Computed values

Q: What does LDA give for BeS4Zn3 (P-43m)?
A: The Poisson's ratio (Hill average) is 0.294, the longitudinal speed of sound in a polycrystal is 6.083 km/s, the transverse speed of sound in a polycrystal is 3.283 km/s and the elastic Debye temperature is 422.4 K.

Task: estimate the HSE06 result for a neutral vacancy on the rubidium sublattice (site 1 of 3) in BiF6Rb3 (R3) (30 atoms/cell).
Answer: mean outward shift of the defect site's first shell of neighbours 0.298 Å and largest shift of a host atom 0.467 Å